Simulation summary

Formula  Space group  measured  Functional  Remark  Result
monoclinic C3N3F3  C2/c  -  r2SCAN+D4  -  lattice energy 46.5 kJ/mol
hexagonal Mn2ErBa3O9  P6_3/mmc  -  DFT (r2SCAN)  4f moments left out  largest atomic moment 2.20 μB; magnetisation 0.28 T; size of the spin polarisation at Fermi level 100 %; lead of parallel spins over the best other order 4 meV per magnetic atom
hexagonal NiFeP  P-62m  -  r2SCAN+DMFT at 600 K with a fixed double counting  -  magnetic ions' share of the states at the poorer edge of the gap by DMFT, taken as 0 if there is no gap or a wide band sets it 0.00 %; mean lasting moment of the Fe atoms by DMFT 1.07 μB
normal spinel zinc iron oxide  -  smallest direct gap = 2.33 eV (spinel, ceramic, optical, partially inverted spinel, diffuse reflectance)  hybrid DFT (HSE06)  -  calculated least direct gap 3.28 eV
cubic PtBaGe(201)  P2_13  -  DFT (r2SCAN)  -  work function 3.08 eV
hexagonal GaFe3Nb2  P6_3/mmc  -  DFT (r2SCAN)  -  bulk modulus 164 GPa
CsTa(PO4)2  P-3m1  -  hybrid DFT (HSE06)  -  calculated least direct gap 4.92 eV
Cs2NaTlF6  Fm-3m  -  the RPA on formation and cohesion (on r2SCAN's orbitals)  -  formation energy by the RPA -2.64 eV per atom
orthorhombic Ga3Fe2Mn  Cmmm  -  DFT (r2SCAN)  -  bulk modulus 127 GPa
triclinic CaSi7P10  P1  -  hybrid DFT (HSE06)  -  calculated least direct gap 1.70 eV
tetragonal HgNa2GeSe4  I-4  -  the RPA on formation and cohesion (on r2SCAN's orbitals)  -  formation energy by the RPA -0.72 eV per atom; cohesive energy by the RPA 2.69 eV per atom
cubic FeSr2H6  Fm-3m  -  DFT (r2SCAN)  -  energy to give off H2 1.26 eV per molecule; mass that the first step gives off as H2 0.85 %
Hf4TaOs5  P4/mmm  -  DFT (r2SCAN)  -  volume 16.8 Å³ per atom
orthorhombic caustic potash  Cmc2_1  KOH (P21/m): density = 2.06 g/cm³ (298 K), cohesive energy = 980.82 kJ/mol (298 K)  r2SCAN+rVV10  -  density 2.35 g/cm³; cohesive energy 3.52 eV/atom
alpha-trilithium borate(11-1)  -  -  r2SCAN+rVV10  -  surface energy 0.77 J/m²
monoclinic Ga8O18B4  Cm  Ga8O18B4 (C2/m): band gap = 4.46 eV (powder, sol-gel synthesis)  hybrid DFT (HSE06)  -  calculated band gap 4.82 eV
tetragonal Sn3SrTe4  P4/mmm  -  r2SCAN+rVV10  -  volume 33.2 Å³ per atom
rhombohedral TaFeMn2O6  R3  -  hybrid DFT (HSE06)  -  calculated band gap 3.01 eV
BaCu2Te2  Pnma  -  r2SCAN+rVV10  -  calculated band gap 0.74 eV
orthorhombic Bi2K2O5  Ima2  -  r2SCAN+rVV10  -  magnetic moment 0.00 μB per atom
rock-salt zirconium(IV) carbide  Fm-3m  shear modulus = 172 GPa (single crystal, 298 K), Young's modulus = 395 GPa (298 K)  DFT (r2SCAN)  -  shear modulus 172 GPa; Young's modulus 413 GPa
quadruple perovskite Fe4Cu3LaO12  -  -  DFT (r2SCAN)  -  formation energy -1.58 eV per atom
irarsite (IrAsS)  P2_13  -  AMSET (on r2SCAN's bands)  -  mobility of electrons in the cell 190.2 cm²/(V s); mobility of holes in the cell 173.4 cm²/(V s)
trigonal LiAsTeO6  P312  -  DFT (r2SCAN)  -  formation energy -1.37 eV per atom